Computed values

ZrO2 in C2/m by LDA -> formation energy -3.81 eV atom⁻¹; vs observed: ZrO2 (baddeleyite, P21/c): formation enthalpy -1097.5 kJ/mol (298.15 K)
ScYAl2N4 in Pm, monoclinic by GGA-PBEsol -> formation energy -1.44 eV atom⁻¹
CaAl2ZrO6 in P4/mmm, tetragonal by GGA-PBEsol -> formation energy -3.01 eV atom⁻¹
LaInPb in I4_1md, tetragonal by AM05 (remark: doubtful: it includes the strain energy of another functional's geometry) -> formation energy -0.34 eV atom⁻¹
In3AlNAs3 in P3m1, trigonal by PBE+D3 -> formation energy -0.18 eV atom⁻¹
MgCdZn2O4 in R3m, rhombohedral by GGA-PBEsol -> formation energy -1.64 eV atom⁻¹
PtGe4 in Ccce by PET-MAD-S 1.6 (machine-learned potential) -> formation energy -0.05 eV atom⁻¹
W4S3Se4Te in P3m1, trigonal by LDA (remark: doubtful: it includes the strain energy of another functional's geometry) -> formation energy -0.67 eV atom⁻¹
In6AlSb7 in Cm, monoclinic by PBE+D3 (remark: doubtful: it includes the strain energy of another functional's geometry) -> formation energy -0.13 eV atom⁻¹
MoNbN2 in P-6m2, hexagonal by LDA (remark: doubtful: it includes the strain energy of another functional's geometry) -> formation energy -1.03 eV atom⁻¹
NbSiC2 in P3m1, trigonal by GGA-PBE -> formation energy 0.00 eV atom⁻¹
Ta4VN5 in P-6m2, hexagonal by PET-OMat-S (machine-learned potential) -> formation energy -1.17 eV atom⁻¹
In3V2As3 in R32, rhombohedral by GGA-PBE (remark: doubtful: it includes the strain energy of another functional's geometry) -> formation energy 0.20 eV atom⁻¹
ordered In0.5Ga0.5Se in P-6m2, hexagonal by r2SCAN+D3(BJ)-ATM -> formation energy -0.65 eV atom⁻¹
Pr3Fe4RhB2 in P4/mbm, tetragonal by GGA-PBE -> formation energy -0.01 eV atom⁻¹
Hf2Si3C3Sn2 in R3m, rhombohedral by PET-OMat-S (machine-learned potential) (remark: doubtful: it includes the strain energy of another functional's geometry) -> formation energy 0.37 eV atom⁻¹
Ge2HfZrO6 in R3m, rhombohedral by GGA-PBEsol -> formation energy -2.51 eV atom⁻¹
PbTiO2S in P4mm by GGA-PBEsol -> formation energy -1.92 eV atom⁻¹
CsKFCl in P4/mmm, tetragonal by GGA-PBEsol -> formation energy -2.23 eV atom⁻¹
Ge2SbInSe5 in P3m1, trigonal by rVV10 -> formation energy -0.31 eV atom⁻¹
Co3SeSn2S in R3m, rhombohedral by GGA-PBE -> formation energy -0.28 eV atom⁻¹
LiBSe2 in R3m, rhombohedral by MACE-MPA-0 (machine-learned potential) -> formation energy -0.31 eV atom⁻¹
GeSi5C6 in P3m1 by GGA-PBEsol -> formation energy -0.16 eV atom⁻¹
SbGaAl2N4 in P-42m, tetragonal by PET-OMAD-S (machine-learned potential) -> formation energy -0.46 eV atom⁻¹
ZnSiN2 in P-6m2, hexagonal by optB88-vdW -> formation energy 0.36 eV atom⁻¹
ZrPtS4 in P3m1, trigonal by PBE+D3(BJ) -> formation energy -1.04 eV atom⁻¹
Ni2Pt in Immm, orthorhombic by GGA-PBEsol -> formation energy -0.06 eV atom⁻¹
ordered In0.75Al0.25As in Pmmm, orthorhombic by PET-MAD-S 1.6 (machine-learned potential) -> formation energy 0.07 eV atom⁻¹
Cu3GeSe4, 2D sheet by LDA -> formation energy 0.20 eV atom⁻¹
Ge2SbAlTe5 in P3m1 by vdW-DF-C09 (remark: doubtful: it includes the strain energy of another functional's geometry) -> formation energy -0.19 eV atom⁻¹
KBi2 in Fd-3m by GGA-PBEsol -> formation energy -0.30 eV atom⁻¹
PbCd4S5 in I4/mmm by PET-MAD-S 1.6 (machine-learned potential) -> formation energy -0.71 eV atom⁻¹